Computed values

DFT (r2SCAN) gives Sb at the Σ11 (332)[1-10] STGB in bcc Mo (one solute per 0.93 nm² of boundary area) (remark: not checked against measurements) a free-surface segregation energy from a substitutional site in bulk Mo (negative if bound) (solute left where the cleavage finds it) of -2.49 eV.